Computed values

We ran DFT-PBEsol on the (101̄0) facet of hexagonal MoCo₅ in P6̄2m (7.5 Å slab) and found that its density of states within about 0.2 eV of the Fermi level is 1.385 states/eV per atom, its spin polarisation near the Fermi level is -44.13 % and its largest spin moment on one atom is 1.483 μB. When a sheet of Sb2CrS6 in C2/m (1 layer) is calculated with DFT-r2SCAN, the work function is 5.5 eV.